{"compound": "Y2Sc5AlN8", "space_group": "P4/mmm", "method": "PET-MAD-S 1.6 (machine-learned potential)", "second-order elastic constant C44 [GPa]": 145.1, "Poisson's ratio from the Hill-averaged bulk and shear moduli": 0.185, "longitudinal sound velocity v_l (polycrystalline) [km s⁻¹]": 8.892, "shear sound speed (polycrystalline) [km s⁻¹]": 5.526, "Debye temperature from elastic wave velocities [K]": 794.3}
{"compound": "TiVTe4", "system": "two-dimensional crystal", "method": "DFT (PBEsol)", "DOS near E_F (about ±0.2 eV) [states/eV per atom]": 0.596, "DOS spin polarization near E_F [%]": 28.49, "largest atomic spin magnetic moment [μB]": 1.076}
{"compound": "CdIn2Se4 (cadmium indium selenide)", "space_group": "Fd-3m", "system": "at the lattice parameters of CdIn2S4", "method": "DFT (PBE)", "harmonic mean of the directional hole effective masses [m0]": 0.677}
{"compound": "TaIrCo2", "space_group": "P4/mmm", "method": "PET-OMat-S (machine-learned potential)", "second-order elastic constant C44 [GPa]": 187.8}
{"compound": "CoCu5Sn6", "space_group": "R-3", "method": "AM05", "remark": "doubtful: it includes the strain energy of another functional's geometry", "formation enthalpy [eV atom⁻¹]": -0.1}
{"compound": "InGa2As2P", "space_group": "P3m1", "method": "PBEsol+D3(BJ)", "computed band gap [eV]": 0.5}
{"compound": "CdAlGaS4", "space_group": "I-4", "system": "(110) biaxial strain, ε = -3%", "method": "DFT (PBEsol)", "computed minimum direct band gap [eV]": 2.209}
{"compound": "Si3Ge8C", "space_group": "Pm", "method": "DFT-LDA", "ρ_calc [g/cc]": 4.807, "average nearest-neighbor distance ⟨d_NN⟩ [angstrom]": 2.257, "length of lattice vector a [angstrom]": 6.600, "lattice parameter b [angstrom]": 3.796, "c [angstrom]": 9.339, "conventional-cell β [degrees]": 90.06}
{"compound": "antifluorite sodium selenide", "system": "(110) biaxial strain, ε = -1%", "method": "DFT-LDA", "computed minimum direct band gap [eV]": 1.993}
{"compound": "MnCoSb2As2", "space_group": "Pm", "system": "under an applied pressure of 8 GPa", "method": "DFT-LDA", "volume [Å^3/atom]": 16}
{"compound": "La2TiCo16", "space_group": "R3m", "method": "DFT (PBE)", "length of lattice vector a [angstrom]": 8.445, "c [angstrom]": 12.25}
{"compound": "Sc2GaN3", "space_group": "P-3m1", "method": "DFT (PBE)", "volume [Å^3/atom]": 11}
{"compound": "hexagonal InGaO3", "space_group": "P63/mmc", "system": "under an applied pressure of 3 GPa", "method": "HSE06@PBE", "computed minimum direct band gap [eV]": 3.516, "experimental value": "InGaO3 (β-Ga2O3 type, C2/m) at ambient pressure: band gap = 3.3 eV (approximate)"}
{"compound": "Mo2SSe3", "space_group": "P-3m1", "system": "+1.6% biaxial strain in the (0001) plane", "method": "PBE+D3(BJ)", "computed band gap [eV]": 0.4}
{"compound": "Na3LiZn2S4", "space_group": "Imm2", "system": "uniaxially strained by +2.4% along [100], zero transverse strain", "method": "DFT (PBEsol)", "remark": "doubtful", "harmonic mean of the directional hole effective masses [m0]": 0.577}
{"compound": "ScInAl2N4", "space_group": "P-42m", "method": "PET-OMAD-S+D3(BJ) (machine-learned potential)", "formation enthalpy [eV atom⁻¹]": -1.2}